Calculations on Ag6InSn in No. 123 with PET-OMAD-S (machine-learned potential) yield a shear modulus (Hill average) of 20.97 GPa, a Young's modulus (Hill average) of 58.94 GPa, an elastic constant C11 of 120.1 GPa, an elastic constant C12 of 95.00 GPa, an elastic constant C13 of 96.12 GPa and an elastic constant C33 of 120.0 GPa.

Calculations on Ge5SSe2Te2 in P1 with SevenNet-l3i5 (machine-learned potential) yield a shear modulus (Hill average) of 12.67 GPa, a Young's modulus (Hill average) of 33.02 GPa, a highest zone-centre vibration of the computed cell of 216.4 cm⁻¹, an energy relative to the Cm order with 0% unlike pairs of -2.389 meV/atom, a Poisson's ratio (Hill average) of 0.303 and a longitudinal speed of sound in a polycrystal of 2.929 km/s.

With PET-OMat-S (machine-learned potential), we obtain for SiWN2 in No. 156 a shear modulus (Hill average) of 155.6 GPa, a Young's modulus (Hill average) of 393.5 GPa, an elastic constant C11 of 551.6 GPa, an elastic constant C12 of 244.0 GPa, an elastic constant C13 of 116.7 GPa and an elastic constant C33 of 477.6 GPa.

With SevenNet-l3i5 (machine-learned potential), we obtain for InGaAlSb3 in No. 156 a shear modulus (Hill average) of 15.35 GPa, a Young's modulus (Hill average) of 40.12 GPa, an elastic constant C11 of 58.89 GPa, an elastic constant C12 of 25.35 GPa, an elastic constant C13 of 21.16 GPa and an elastic constant C33 of 58.53 GPa.

With PET-OMAD-S (machine-learned potential), we obtain for In2BSb3 in No. 119 a shear modulus (Hill average) of 22.46 GPa, a Young's modulus (Hill average) of 59.29 GPa, an elastic constant C11 of 84.11 GPa, an elastic constant C12 of 32.07 GPa, an elastic constant C13 of 43.75 GPa and an elastic constant C33 of 89.08 GPa.

Calculations on Y5Si3Ge in No. 193 with PET-MAD-S 1.6 (machine-learned potential) yield a shear modulus (Hill average) of 42.09 GPa, a Young's modulus (Hill average) of 103.3 GPa, an elastic constant C11 of 136.4 GPa, an elastic constant C12 of 49.67 GPa, an elastic constant C13 of 30.29 GPa and an elastic constant C33 of 91.08 GPa.

With Stillinger-Weber (force field), we obtain for ordered HgSe0.25Te0.75 in No. 156 a shear modulus (Hill average) of 15.24 GPa, a Young's modulus (Hill average) of 41.03 GPa, an elastic constant C11 of 66.01 GPa, an elastic constant C12 of 35.38 GPa, an elastic constant C13 of 31.89 GPa and an elastic constant C33 of 68.98 GPa.

Calculations on Zr2TaNbN4 in No. 187 with PET-OMat-S (machine-learned potential) yield a shear modulus (Hill average) of 147.5 GPa, a Young's modulus (Hill average) of 376.5 GPa, an elastic constant C11 of 506.4 GPa, an elastic constant C12 of 177.8 GPa, an elastic constant C13 of 161.1 GPa and an elastic constant C33 of 514.7 GPa.

With MACE-MPA-0 (machine-learned potential), we obtain for Fe6Co5Ni in Pmmm a shear modulus (Hill average) of 95.97 GPa, a Young's modulus (Hill average) of 248.4 GPa, a Poisson's ratio (Hill average) of 0.294, a longitudinal speed of sound in a polycrystal of 6.352 km/s, a transverse speed of sound in a polycrystal of 3.430 km/s and an elastic Debye temperature of 502.4 K.

With GFN1-xTB (tight binding), we obtain for InGa5As6 in No. 156 a shear modulus (Hill average) of 26.42 GPa, a Young's modulus (Hill average) of 68.98 GPa, an elastic constant C11 of 96.64 GPa, an elastic constant C12 of 43.03 GPa, an elastic constant C13 of 32.31 GPa and an elastic constant C33 of 124.1 GPa.

Calculations on Sc2InGaSe6 in R3 with SevenNet-l3i5 (machine-learned potential) yield a shear modulus (Hill average) of 12.68 GPa, a Young's modulus (Hill average) of 34.00 GPa, an elastic constant C11 of 76.81 GPa, an elastic constant C12 of 40.87 GPa, an elastic constant C13 of 20.84 GPa and an elastic constant C33 of 35.86 GPa.

With MACE-MPA-0 (machine-learned potential), we obtain for In4AlN5 in R-3m a shear modulus (Hill average) of 97.66 GPa, a Young's modulus (Hill average) of 249.6 GPa, an elastic constant C11 of 321.6 GPa, an elastic constant C12 of 139.3 GPa, an elastic constant C13 of 101.3 GPa and an elastic constant C33 of 358.6 GPa.